First-principles data

Crystal & Symmetry & Case & Method & Mean distance from Ag to its 8 nearest neighbours [Å] \\
\hline
Li$_2$MgAg & Pmmm, #47 & 3/3 superlattice & DFT-PBE & 2.855 \\